Simulation summary

crystal, system, functional, remark, result
clean Cu(100), "ordered monolayer of the phosphonic acid C10H6F17O3P (R-PO(OH)2 → RPO3H* + ½ H2, R = 1H,1H,2H,2H-perfluorodecyl)", BEEF-vdW on rev-vdW-DF2 geometries, "not checked against measurements; a small difference, which magnifies errors", "incremental reaction energy per added molecule (2.25 → 2.63 nm⁻², negative if exothermic) -3.7 eV; incremental reaction energy per added molecule (2.63 → 3.16 nm⁻², negative if exothermic) -1.3 eV"
clean Mo(110), "ordered monolayer of the thiol C8H18S (R-SH → RS* + ½ H2, R = octyl)", optB88-vdW on rev-vdW-DF2 geometries, "not checked against measurements; a small difference, which magnifies errors", "incremental reaction energy per added molecule (3.58 → 4.09 nm⁻², negative if exothermic) -2.9 eV; incremental reaction energy per added molecule (4.09 → 4.77 nm⁻², negative if exothermic) -3.2 eV"
(101)-oriented α-cristobalite SiO₂ with single ≡Si–OH groups at a surface concentration of 4.9 nm⁻², "inhibitor layer of (dimethylamino)trimethylsilane (bound by SiMe3(NMe2) + H* → SiC3H9* + C2H7N), 1.63 nm² cell", optB88-vdW//r²SCAN+rVV10, r2SCAN+rVV10 missed its lab check on layers' densities and losses, coverage-dependent reaction energy per added molecule (0 to 0.6 molecules per nm²) -1.08 eV; coverage-dependent reaction energy per added molecule (0.6 to 1.2 molecules per nm²) -1.11 eV; coverage-dependent reaction energy per added molecule (1.2 to 1.8 molecules per nm²) -1.05 eV; coverage-dependent reaction energy per added molecule (1.8 to 2.5 molecules per nm²) -1.07 eV; coverage-dependent reaction energy per added molecule (2.5 to 3.1 molecules per nm²) -0.30 eV
"NH₂/H-terminated Si(100)-(2×1) (one of each per dimer, all NH₂ on the same side of the dimer row)", "inhibitor layer of aniline (bound by aniline → C6H6N* + H*, opening a bond of the surface), 1.18 nm² cell", r²SCAN+rVV10, this method missed its lab check on layers' densities and losses; this layer may not form, coverage-dependent reaction energy per added molecule (0 to 0.8 molecules per nm²) -0.72 eV; coverage-dependent reaction energy per added molecule (0.8 to 1.7 molecules per nm²) -0.92 eV; coverage-dependent reaction energy per added molecule (1.7 to 2.5 molecules per nm²) -0.56 eV; coverage-dependent reaction energy per added molecule (2.5 to 3.4 molecules per nm²) 0.11 eV